Simulation summary

BiZnBaF [P4/nmm, tetragonal]
functional: GGA-PBEsol
volume: 24.2 Å³/atom

Ba4PbO5 [I4], +2% biaxial strain in the (001) plane
functional: GGA-PBEsol
lowest optical phonon at the zone centre (negative if imaginary): -85.82 cm⁻¹
mean electronic relative permittivity: 4.979
long-wavelength refractive index (mean over directions): 2.232
birefringence (extraordinary less ordinary index): -0.029

PbNaTeF [P4/nmm, tetragonal], at 6 GPa
functional: r²SCAN
lowest optical phonon at the zone centre (negative if imaginary): 46.83 cm⁻¹
mean electronic relative permittivity: 7.206
long-wavelength refractive index (mean over directions): 2.684

silver indium telluride (AgInTe2) [R3m, rhombohedral]
functional: DFT-LDA
density of states within about 0.2 eV of the Fermi level: 0.194 states/eV per atom
mean Fermi velocity: 3.452 10⁵ m/s